Computed values

compound, symmetry, case, method, remark, specific surface energy [J/m^2]
Ti₃Ru(110) surface, P4/mmm, 8.6 Å thick film, PET-OMAD-S (machine-learned potential), -, 1.9
Pd₂Au₆Al(110) surface, C2/m, 5.8 Å thick film, r²SCAN, -, 1.1
Nb₂Cu₃Al(101̄0) surface, P6₃/mmc, 8.5 Å thick film, GGA-PBEsol, -, 2.2
Sc₃RhAl₃Si₂(101̄0) surface, P6̄2m, 11.4 Å thick film, GGA-PBEsol, -, 1.7
NbPdSi(010) surface, Pnma, 3.7 Å thick film, GGA-PBEsol, -, 2.3
ordered Pt₂Ge₀.₂Si₀.₈(100) surface, C2/m, 10.2 Å thick film, GGA-PBEsol, -, 1.7
BiO₂(110) surface, C2/c, 15.4 Å thick film, SevenNet-l3i5 (machine-learned potential), -, 0.8
CrIr₂(001) surface, Cmcm, 6.4 Å thick film, r2SCAN+rVV10, -, 3.1
LiNbO3-type MgTiO₃(112̄0) surface, R3c, 5.1 Å thick film, GGA-PBEsol, -, 1.3
Hg₃S₂Se(112̄0) surface, P3m1, 4.2 Å thick film, PET-OMat-S+D3(BJ) (machine-learned potential), -, 0.3
ScIrSn(101̄0) surface, P6̄2m, 13.0 Å thick film, BEEF-vdW, doubtful: it includes the strain energy of another functional's geometry, 1.4
Ca₂RhGeSn(010) surface, C2/m, 4.4 Å thick film, r²SCAN, -, 1.1
RbAuS₂(101) surface, P4/mbm, 14.5 Å thick film, GGA-PBEsol, -, 0.7
V₄CrMn(110) surface, P4/mmm, 4.1 Å thick film, GGA-PBEsol, -, 3.1
Ta₂CN(112̄0) surface, P3m1, 4.8 Å thick film, GGA-PBEsol, -, 1.7
Ti4PdS8, I-4m2, "(110) surface, 9.9 Å film", r2SCAN+SOC, doubtful: it includes the strain energy of another functional's geometry, 0.4
Ag2CdSiS2Se2, Fmm2, "(110) surface, 11.3 Å film", GGA-PBEsol, -, 0.6
HfTiCu, P4/nmm, "(110) surface, 10.8 Å film", r2SCAN+rVV10, -, 2.3
NbV₂W₃Mo₆(010) surface, Cmmm, 14.0 Å thick film, PET-OMAD-S (machine-learned potential), -, 3.7
Mg₄Rh₂SnGe(112̄0) surface, P6̄m2, 8.8 Å thick film, r²SCAN, -, 1.1
Hf₂TaSi₂(100) surface, P4/mbm, 13.6 Å thick film, r²SCAN, -, 2.8
V₉Mo₂(110) surface, C2/m, 4.0 Å thick film, r2SCAN+SOC, doubtful: it includes the strain energy of another functional's geometry, 2.9
Ru₂Pt₃(101̄1) surface, R3̄m, 9.4 Å thick film, HSE, doubtful: it includes the strain energy of another functional's geometry, 2.5
Y₂Hf₂N₃(010) surface, C2/m, 5.0 Å thick film, GGA-PBEsol, -, 2.1
WC-type HfS, P-6m2, "(11-20) surface, 10.1 Å film", r2SCAN+SOC, doubtful: it includes the strain energy of another functional's geometry, 2.0
Sc2Pd3Al, P-3m1, "(10-10) surface, 3.9 Å film", r2SCAN+D3(BJ), -, 1.9
RbCdGeAs₂(010) surface, P1̄, 15.6 Å thick film, HISS, doubtful: it includes the strain energy of another functional's geometry, 0.3
Hf₂MoRu(110) surface, P4/mmm, 4.6 Å thick film, HSE, doubtful: it includes the strain energy of another functional's geometry, 2.3
ordered Hf₀.₅Ti₀.₅Te₂(110) surface, Imma, 11.0 Å thick film, HSE, doubtful: it includes the strain energy of another functional's geometry, 0.3
LiAg₃Cl₄(100) surface, I4̄2m, 11.6 Å thick film, MACE-MPA-0+D3(BJ) (machine-learned potential), -, 0.4
Sc₂Ti₂Sn₂N(001) surface, I4/mmm, 14.7 Å thick film, r2SCAN+rVV10, doubtful: it includes the strain energy of another functional's geometry, 0.9
Ca2Mg6Y, P6/mmm, "(11-20) surface, 13.6 Å film", LDA, doubtful: it includes the strain energy of another functional's geometry, 0.9